compound, space group, system, functional, result, experiment
HfTeS₄, C2/m, -, r2SCAN+D3(BJ), lattice constant a 13.34 Å; lattice constant b 3.698 Å; lattice constant c 6.537 Å; density 5.099 g/cm³; mean distance to the nearest neighbour 2.570 Å; mean distance from S to its 3 nearest neighbours 2.599 Å, -
2H-MoTe₂, P6₃/mmc, -, r2SCAN+rVV10, lattice constant a 3.546 Å; lattice constant c 14.21 Å; density 7.538 g/cm³; mean distance to the nearest neighbour 2.724 Å; shortest distance from Te to its first shell of neighbours 2.724 Å; longest distance from Te to its first shell of neighbours 2.724 Å, "a = 3.519, c = 13.964 Å (2H, slightly Te-deficient, MoTe2-x with x 0.01 to 0.1), density 7780 kg/m³"
HgMnCl₂, C2/m, "biaxial ε_∥ = +1.6%, (010) plane", DFT-PBEsol, lattice constant a 6.250 Å; lattice constant b 3.552 Å; density 5.167 g/cm³; mean distance to the nearest neighbour 2.754 Å; shortest distance from Mn to its first shell of neighbours 2.488 Å; longest distance from Mn to its first shell of neighbours 2.514 Å, -
hexagonal WC, -, "biaxial ε_∥ = +1.5%, (11-20) plane", DFT-r2SCAN, lattice constant a 2.939 Å; lattice constant c 2.878 Å; density 15.28 g/cm³; mean distance to the nearest neighbour 2.213 Å; shortest distance from C to its first shell of neighbours 2.213 Å; longest distance from C to its first shell of neighbours 2.228 Å, "unstrained WC (P-6m2): density 15.8 g/cm³ (297 K, approximate); unstrained WC (δ-WC, hexagonal, P-6m2): a = 2.906, c = 2.839 Å (298 K)"
SrHfF6, Fm-3m, started as Fm-3m, DFT-r2SCAN, lattice constant a 8.837 Å; density 3.659 g/cm³; mean distance to the nearest neighbour 2.054 Å; shortest distance from Hf to another atom 2.003 Å, -
Al₂InP₂Sb, Cm, -, DFT-r2SCAN, lattice constant a 13.59 Å; lattice constant b 4.130 Å; lattice constant c 5.848 Å; density 3.932 g/cm³; mean distance to the nearest neighbour 2.445 Å; β of the conventional cell 114.9 °, -
ferroelectric LiTaO3, R3c, at 15 GPa, DFT-r2SCAN, lattice constant a 4.962 Å; lattice constant c 13.49 Å; density 8.173 g/cm³; mean distance to the nearest neighbour 1.897 Å; shortest distance from Li to its first shell of neighbours 1.914 Å; longest distance from Li to its first shell of neighbours 2.170 Å, "LiTaO3 (R3c) at ambient pressure: a = 5.154, c = 13.784 Å (298 K, melt Ta/Li ratio 1.000), density 7450 kg/m³, or 7.45 g/cm³ (single crystal, trigonal 3m)"
AlGaPSb, P-4m2, -, DFT-r2SCAN, lattice constant a 4.102 Å; lattice constant c 11.65 Å; density 4.226 g/cm³; mean distance to the nearest neighbour 2.471 Å, -